First-principles data

LiScCu2O4 [P4/mmm]
functional: SevenNet-l3i5 (machine-learned potential)
lowest zone-center optical phonon frequency (negative if imaginary): -76.90 cm^-1

Cs4ZnCl6 [Im-3m], at 1.5 GPa
functional: GGA-PBEsol
lowest zone-center optical phonon frequency (negative if imaginary): 35.99 cm^-1
mean electronic dielectric constant ε∞: 2.600

antifluorite Li2Te, +2.25% uniaxial strain along [001]
functional: rSCAN
lowest zone-center optical phonon frequency (negative if imaginary): 241.4 cm^-1

antifluorite Rb2S [Fm-3m], at 1 GPa
functional: GGA-PBEsol
lowest zone-center optical phonon frequency (negative if imaginary): 88.19 cm^-1
mean electronic dielectric constant ε∞: 3.302
directionally averaged long-wavelength refractive index: 1.817
linear birefringence (e-ray index minus o-ray index): 0.000

PbCaHf2O6 [P4/mmm]
functional: r²SCAN
lowest zone-center optical phonon frequency (negative if imaginary): -197.8 cm^-1

RuNiAl2 [P4/mmm], +1.6% biaxial strain in the (001) plane
functional: MACE-MPA-0 (machine-learned potential)
lowest zone-center optical phonon frequency (negative if imaginary): 143.1 cm^-1

HgMgSeTe [R3m], +4.5% shear strain between [11-20] and [0001]
functional: CHGNet 0.3.0+D3(BJ) (machine-learned potential)
remark: doubtful: it relaxed to a cell whose proportions differ from the given one's by over 8%
lowest zone-center optical phonon frequency (negative if imaginary): 10.87 cm^-1

LiIrSc2 [Fm-3m]
functional: SevenNet-0 (machine-learned potential)
lowest zone-center optical phonon frequency (negative if imaginary): 73.43 cm^-1

GaAlP2 [P3m1], at 8 GPa
functional: GGA-PBEsol
lowest zone-center optical phonon frequency (negative if imaginary): 62.60 cm^-1

ZnSnO3 [R32], started as R32
functional: rigid-ion Morse (force field)
lowest zone-center optical phonon frequency (negative if imaginary): 113.9 cm^-1

Al4NPAs2 [Cm]
functional: GFN1-xTB (tight binding)
lowest zone-center optical phonon frequency (negative if imaginary): 41.94 cm^-1

NbTi3Ge4 [Pmmm]
functional: PET-OMAD-S (machine-learned potential)
lowest zone-center optical phonon frequency (negative if imaginary): -39.59 cm^-1

h-MgO, at 12 GPa
functional: SevenNet-0 (machine-learned potential)
lowest zone-center optical phonon frequency (negative if imaginary): 282.6 cm^-1

AlB2-type VB2 [P6/mmm]
functional: r²SCAN
lowest zone-center optical phonon frequency (negative if imaginary): 464.8 cm^-1

La2CuAl [P4/mmm]
functional: PET-OMAD-S (machine-learned potential)
remark: doubtful: it relaxed to a cell whose proportions differ from the given one's by over 8%
lowest zone-center optical phonon frequency (negative if imaginary): 74.35 cm^-1

Hg2SSe [P63mc]
functional: GGA-PBE
lowest zone-center optical phonon frequency (negative if imaginary): 19.09 cm^-1

InGaSeTe [R3m], -2% biaxial strain in the (0001) plane
functional: PBE+D3(BJ)
lowest zone-center optical phonon frequency (negative if imaginary): 42.44 cm^-1

Mg2Ni2Sn [P4/mbm]
functional: SevenNet-0 (machine-learned potential)
lowest zone-center optical phonon frequency (negative if imaginary): 35.34 cm^-1

P4NI [P3m1]
functional: LDA
lowest zone-center optical phonon frequency (negative if imaginary): -188.4 cm^-1

CdZnSn2Sb4 [I-4]
functional: GGA-PBE
lowest zone-center optical phonon frequency (negative if imaginary): 38.16 cm^-1

InGaSb2 [P3m1]
functional: GGA-PBEsol
lowest zone-center optical phonon frequency (negative if imaginary): 30.04 cm^-1

zincochromite (ZnCr2O4), +2.4% biaxial strain in the (001) plane
functional: GGA-PBEsol
remark: not the ground state
lowest zone-center optical phonon frequency (negative if imaginary): 159.4 cm^-1

BaSrZr2O6 [Amm2]
functional: SevenNet-l3i5 (machine-learned potential)
lowest zone-center optical phonon frequency (negative if imaginary): -35.86 cm^-1

GaScO3 [R-3c]
functional: r²SCAN
lowest zone-center optical phonon frequency (negative if imaginary): -89.24 cm^-1